Calculated properties

1. reaction Pt(CH3)3(Cp)* → Pt(CH3)3* + (Cp)* on Pt(111): RPBE//rev-vdW-DF2 (remark: only an estimate, as no saddle converged; the reactant is unbound in this method, so this means little) reaction barrier measured from the adsorbed reactant 0.92 eV
2. bare monoclinic HfO2(001), C atom (bonded to H, 2 C and Co; one of 5 alike) of intact adsorbed CoCp(CO)2, coverage 0.95 per nm²: r²SCAN ΔSCF on r²SCAN+rVV10 geometries (remark: not checked against measurements; the surface is metastable, as it has a lower form; a bond of the surface opens; less sure, as electrons probably drifted into a level that the hole pulls down) core-level C 1s binding-energy shift (relative to C bonded to H, 2 C and Co in gaseous CoCp(CO)2) -0.92 eV, final-state (screening) part of the C 1s shift (relative to C bonded to H, 2 C and Co in gaseous CoCp(CO)2) -1.26 eV
3. InAs(110) (clean surface), etch step CH2F2(g) → CH2F (on 1 As) + F (on 1 In) (CH2F2 breaking its C-F bond), simulation box with 1.57 nm² in-plane area: r²SCAN+rVV10 (remark: its k-points omit Γ, so the gap may be too wide) pre-reaction highest occupied energy level of the slab with respect to vacuum -5.40 eV, vacuum-aligned LUMO level of the starting slab -3.72 eV
4. ZrI$_3$ on Al-terminated ZrAl$_3$(110) with the ZrAl₃-type (D0₂₃) structure: r²SCAN+rVV10//rev-vdW-DF2 (remark: the same calculation in rev-vdW-DF2 missed its lab check on binding energies) Gibbs adsorption energy within the harmonic approximation at 200 °C and 10 Pa -2.00 eV, Gibbs adsorption energy within the harmonic approximation at 300 °C and 10 Pa -1.72 eV, Gibbs adsorption energy within the harmonic approximation at 400 °C and 10 Pa -1.44 eV
5. monoclinic ZrO2 in P21/c, Si on Zr's site next to Ti on Zr's site, charge -1, spin 1/2, about C1 symmetry, nucleus: O with 1 Ti at 2.12 Å and 3 Zr at 2.14 to 2.26 Å, 2.12 Å from the atom with the most spin: r²SCAN on HSE06 geometries ¹⁷O C$_Q$ -0.79 MHz, ∫(ρ↑ − ρ↓) dV over the atom's Voronoi cell 0.016 electrons
6. β-gallia in C2/m, monoclinic, complex formed by a C dopant on an O site and a Mg dopant on a Ga site, charge +2, spin 1/2, on the O site with 3 Ga at a mean 1.91 Å and the Ga site with 6 O at a mean 2.00 Å, about C1 symmetry, nucleus: O with 1 C at 1.40 Å and 2 Ga at 1.95 to 2.05 Å, 1.4 Å from the atom with the most spin: r²SCAN on HSE06 geometries (remark: in a test radical the isotropic part was over 25% off the all-electron value) a$_{iso}$(¹⁷O) -35.0 MHz, A$_{dip}$(¹⁷O) (A∥ = A$_{iso}$ + 2A_dip) -16.1 MHz
7. amorphous InGaO_x (In/Ga = 3/1), In atom (bonded to 5 O; 3.88 Å from the defect) at interstitial H (charge -1; as a hydroxyl; nearest metals Ga at 2.4 Å, In at 2.4 Å, In at 2.5 Å, In at 2.7 Å and In at 3.5 Å): r2SCAN (remark: such values missed their lab check, which had only other elements; a learned potential made the glass; metals trap two of the electrons, and in HSE06 such forms are almost never as stable as charge +1; includes a lasting rearrangement of the glass) ¹¹⁵In quadrupolar coupling constant C_Q 309 MHz, quadrupolar asymmetry 0.41
8. cleavage of Si$_2$H$_6$* into SiH$_3$SiH$_2$* + H* on a Mo$_3$Si(110) slab terminated by Si and pre-covered by 3.7 N(CH$_3$)$_2$ per nm², slab area 1.35 × 10⁻¹⁴ cm² per cell: r²SCAN+rVV10//rev-vdW-DF2 (remark: the same calculation in rev-vdW-DF2 missed its lab check on clean surfaces' barriers; the saddle has no imaginary mode on a rigid slab; the layer rearranges into a higher form than its reference, and a lower one may exist; the search may have missed a lower arrangement of the layer) transition-state energy relative to the gas-phase reactant -1.57 eV, transition-state energy relative to that on the clean surface, both referenced to the gas phase -0.11 eV
9. Ti diffusion along the coincidence interface of Rh(111) with Si-terminated 3C-SiC(111), matched at 4:3 surface cells, rotated by 30°, SiC strained by 0.7% and 0.7%: PBEsol (remark: the same calculation in r2SCAN missed its lab check; an idealized interface) migration energy of the substitutional titanium–rhodium vacancy complex along [-101] 1.97 eV, migration energy of the substitutional titanium–rhodium vacancy complex along [1-21] 1.97 eV
10. BPSG with an atomic ratio B:P:Si = 3:2:14 (modeled as Si$_{28}$B$_6$P$_4$O$_{75}$), reaction Si-O + H2S → Si-SH + H-O of one molecule with one Si-O bond, at one 1.6 Å bond picked for a low product, with the attacked Si bonded to 4 O, and the leaving O to 1 B and 1 Si at an angle of 140° to the bond, before the molecule comes: r²SCAN+rVV10 (remark: the glass is a bond-switching model) Bader charge on the attacked Si atom 3.28 e, Bader charge q(O) of the leaving atom -1.62 e
11. Ta$_2$O$_5$ (amorphous, OH surface density 4.7/nm²), etch step *Ta + *OH + HF(g) + H2O(g) → *Ta-F + H2O(g) + H2O(g) (HF turning OH into H2O, with H2O as the proton's relay), at a site with one Ta that starts bonded to O at 1.88, O at 1.89, O at 1.90, O at 1.91 and O at 2.05 Å, 1.27 nm² cell: HSE06-D3(BJ)//r²SCAN+rVV10 (remark: one patch of a glass that a learned potential made; the saddle may be that of another motion; the surface is metastable, as it has a lower form) calculated band gap of the thin slab at the transition state, including surface states 4.79 eV
12. one adsorbed Sb atom on an Rh(100) substrate: RPBE (remark: not checked against measurements) atomic adsorption energy with respect to the isolated atom (negative means binding) -4.600 eV
13. TaN in Fm-3m: RPBE on rescaled r²SCAN geometries (remark: not checked against measurements) ballistic conductance per cross-sectional area of the bulk crystal for [110] transport at 300 K 1.62 ×10¹⁵ S/m²
14. dimer-reconstructed Si(100)-(2×1) surface with each dimer atom capped by one F, etch step (*Si)2(*SiF)SiF + HF(g) → (*Si)2SiF2 + *SiHF (HF breaking the Si-Si dimer bond), periodic surface cell, 1.18 nm² in area: HSE06-D3(BJ)//r²SCAN+rVV10 (remark: r2SCAN+rVV10 missed its lab check on barriers) intrinsic activation energy (relative to the adsorbed reactant) 1.59 eV
15. oxygen vacancy (V_O) in amorphous tin zinc oxide with Sn:Zn = 2:1: DD-PBE0 (remark: a learned potential made the glass; not checked against measurements; some of its traps are shallow in r2SCAN, and may ionise in a larger cell) σ of ε(+2/0) over sites 0.46 eV, spread (1σ) of the +2/0 defect transition level over sites, once any downhill hop has occurred in each charge state 0.45 eV, standard deviation over sites of the +2/0 transition level, both charges at one site 0.26 eV
16. dinickel silicide (Ni$_2$Si) in Pnma, orthorhombic, Ga diffusing interstitially, b is the shortest and c the longest lattice vector: r2SCAN Bader charge of Ga in the lowest-energy configuration 0.45 e, μ(Ga) in the lowest-energy state 0 μB, ground-state relaxation volume 20.5 Å³, shortest Ga-Ni distance in the lowest-energy state 2.34 Å, shortest Ga-Si distance in the lowest-energy state 2.64 Å
17. SiO$_2$(101) (α-cristobalite, 4.9 single silanols/nm²), band of the O-H stretch of weakly hydrogen-bonded OH bonded to Si (the lower in wavenumber of 2 such; one mode per cell) at the reacting site after the step O-SiMe3* + [AlMe2(OiPr)]2 → O-Al2Me3(OiPr)2* + SiMe4 (earlier: SiMe3(NMe2) binds at O-H and loses NMe2 as HNMe2), computational cell 1.6 nm² in area: rev-vdW-DF2 (remark: such values missed their lab check in r2SCAN+rVV10; the product may have lower forms) harmonic wavenumber 3591 cm^-1
18. a-InGaZnO$_4$ (low density, 5.24 g/cc), interstitial H (charge 0; as H on metal; nearest metals Zn at 1.8 Å, In at 2.7 Å, In at 3.0 Å, Zn at 3.4 Å and Zn at 3.5 Å): HSE06 (remark: not checked against measurements; a learned potential made the glass) negative-U indicator E(q) − [E(q+1) + E(q−1)]/2, positive if this form is never stable, counting only the hydride at -1 2.33 eV
19. aqueous oxidation of the Si-Sb bond of SiH2(OH)-SbH2 (a cluster model of antimony-doped silicon) by H2O2 with HF, 3 extra waters included explicitly, relative to the preassociated etchant at 1 M, single-step oxidation path: B3LYP-D4/C-PCM (remark: this method missed its lab check) G(top) − G(bottom) at 25 °C for the two points that set the ωB97M-V barrier 84.4 kJ mol⁻¹
20. Al on Hf's site near the interface of monoclinic HfO2(001) on amorphous SiO2, in monoclinic HfO$_2$, 0.6 Å from interface 2, at a 7-O coordinated site: TASK (remark: one site in one model; shallow levels aren't counted) stable charge state (E$_F$ at VBM of monoclinic HfO$_2$) 0.00 e, stable charge state at E$_F$ = E$_{CBM}$ of monoclinic HfO$_2$ -1 e
21. reactant complex (RC) for the ligand-exchange reaction Co(CH$_2$CHCH$_2$)(CO)$_3$ + AlH(CH$_3$)$_2$ → CoH(CO)$_3$ + Al(CH$_2$CHCH$_2$)(CH$_3$)$_2$ in the gas phase, in the singlet electronic state: ωB97X-D3(BJ) Al-C bond distance (bond that forms during the reaction) 3.07 Å, Al–C Mayer BO (bond made in the reaction) 0.04
22. GaAl7N8 in Cm, Li on Al's site, an ordered alloy, on the 2a site with 4 N neighbours at a mean 1.90 Å: HSE06 (remark: a lower state may be missing; a further charge may be stable) minimum stable charge q$_{min}$ -2 e
23. (0001) face of hexagonal-phase La$_2$O$_3$ after hydroxylation, with OH at an areal density of 10.0 nm⁻², surface O atom (bonded to H and 2 La, and to C of the adsorbate; donating an H bond to O; 0.1 Å above the adsorbate-free surface's top heavy atom) beside intact adsorbed HCOOH, adsorbed at an areal density of 0.83/nm²: r²SCAN ΔSCF on r²SCAN+rVV10 geometries (remark: its lab check passed, but had no case like this; one of several forms of this termination; the surface is metastable, as it has a lower form; the substrate's O line converged slowly; at best metastable, as a reacted form is lower; a bond of the surface opens; a little less sure, as it converged slowly) O 1s CLS relative to the substrate component 4.07 eV, O 1s XPS shift due to final-state effects, measured from the substrate's own peak 1.51 eV
24. amorphous In2O3, In atom (with a share of the trapped electrons; neighbours O at 2.13, 2.23, 2.27 and 2.31 Å; nearest metal In at 2.85 Å; 1.89 Å from the defect) at an O vacancy holding one H (charge -1; as H on metal; the missing O was bonded to 3 In; nearest metals In at 1.7 Å, In at 1.9 Å, In at 2.2 Å, In at 3.3 Å and In at 3.7 Å): LAK ΔSCF on r²SCAN geometries (remark: not checked against measurements; a learned potential made the glass; the structure isn't a minimum in HSE06; it may ionize in a larger cell; metals trap two of the electrons, and in HSE06 such forms are almost never as stable as charge +1; without the cell's charged background, about 0.2 eV higher per unit of positive charge) ΔE$_B$(In 3d) with respect to the pristine-film In average -0.15 eV
25. titanium silicocarbide (Ti$_3$SiC$_2$) in P6$_3$/mmc, hexagonal, Zn diffusing by the vacancy mechanism, occupying the Si lattice site, associated with a missing Si atom: PBEsol on r²SCAN geometries (remark: not checked against measurements; activation energies built on it missed their lab check) migration barrier within the (001) plane 0.86 eV, energy of the highest solute–vacancy exchange transition state above the lowest-energy solute–vacancy pair 0.80 eV
26. wolfram (W) in Im-3m, cubic, free-standing (111) slab, 0.46 nm thick,, conduction along [1-21] at 300 K, 5 atomic planes thick: r2SCAN (remark: not checked against measurements; very sensitive to the Fermi level) conductivity relative to bulk at the same constant relaxation time 0.159
27. gaseous CoF3, name: cobalt trifluoride: binary-encounter-Bethe (BEB) theory on G0W0 levels//ωB97X-D3(BJ) (remark: not checked against measurements) total electron-impact ionization cross section at 200 eV 6.35 Å², total electron-impact ionization cross section at 500 eV 4.42 Å², total electron-impact ionization cross section at 1000 eV 2.89 Å²
28. 3R-molybdenum(IV) sulfide, Ce dopant on a Mo site: r²SCAN+rVV10 with HSE06 band edges (remark: not checked against measurements) zero-phonon energy for electron capture at a centre of charge -1 0.91 eV, Franck-Condon shift d$_{FC}$ for capture of an electron by a center of charge -1 0.04 eV, photoluminescence linewidth at 300 K for recombination of a conduction-band electron with the defect in charge state -1 0.10 eV
29. the aqueous oxidation of the Si-C bond of Si(OH)2F-CH3 (a cluster model of a low-k organosilicate) by HO2⁻, 3 further explicit waters, etchant at 1 mol/L, multistep oxidation: PBE0-D3(BJ)/SMD//B3LYP-D4 (remark: this method missed its lab check; the change with temperature is unreliable) lg(k/s⁻¹) per bond from Eyring theory at 80 °C and c(etchant) = 1 mol/L -4.0
30. interstitial F in amorphous Ga-Zn-O with an Ga/Zn atomic ratio of 1/2, site mean: HSE06 (relaxed in HSE06) (remark: a learned potential made the glass; not checked against measurements; a lower hop is often missed; one hop doesn't show how mobile it is) lowest E$_m$ for one F hop, q = -1 0.87 eV
31. amorphous InGaO_x (In/Ga = 1/2), O atom (of a hydroxyl; neighbours Ga at 1.92 Å (which has 5 O), In at 2.10 Å (5 O); H at 0.971 Å; 0.97 Å from the defect) at interstitial H (charge +1; as a hydroxyl; nearest metals Ga at 2.4 Å, In at 2.6 Å, Ga at 3.1 Å, Ga at 3.2 Å and In at 3.2 Å), convolved with a 1 eV broadening function, energies calibrated on the observed peak of ZnO: r²SCAN with half a core hole (remark: such values missed their lab check; a learned potential made the glass; includes a lasting rearrangement of the glass) E$_{onset}$ (O K-edge, σ = 0.25 Mb) 533.33 eV, centre of gravity of the oxygen K-edge X-ray absorption spectrum over 528–548 eV 540.03 eV, oxygen K-edge absorption peak energy (1st of 2 peaks) 538.5 eV, O K-edge XAS peak position (peak 2 of 2) 545.5 eV
32. reaction Cu(P(CH3)3)(Cp)* → Cu(P(CH3)3)* + (Cp)* on Al-terminated θ-CuAl2(001) precovered with 21.9 Cu per nm², slab area 1.83 × 10⁻¹⁴ cm² per cell: r²SCAN+rVV10//rev-vdW-DF2 (remark: the same calculation in rev-vdW-DF2 missed its lab check on clean surfaces' barriers; an adsorbate's ring lies on the surface, and has nearly left its metal; it may split as it lands; the layer has a lower arrangement that the search missed; the saddle has no imaginary mode on a rigid slab; the layer is metastable) reaction barrier measured from the adsorbed reactant 0.01 eV